First-principles data

Calculations on a neutral Se vacancy in rock-salt PbSe (Fm-3m) (32-atom cell, Se-rich) with DFT (r2SCAN) (remark: doubtful: it includes the strain energy of another functional's geometry) yield an E_form of 2.86 eV.